First-principles data

Compound	Case	Theory	Remark	¹⁴N isotropic hyperfine coupling constant [MHz]	Axial part b of the ¹⁴N hyperfine interaction (A∥ = a_iso + 2b) [MHz]	Quadrupolar coupling constant CQ for nitrogen-14 [MHz]	Voronoi atomic spin population ρ [electrons]
β-trisilicon tetranitride	Ge(Si)–O(N) center, charge 0, spin 1/2, on the N site with 3 Si at a mean 1.73 Å, about Cs symmetry, nucleus: N with 2 Si at 1.72 Å and 1 Ge at 1.86 Å, 1.86 Å from the atom with the most spin, mean of 2 alike	PBEsol on HSE06 geometries	this charge is never the stable one	13.3	4.30	-2.28	0.083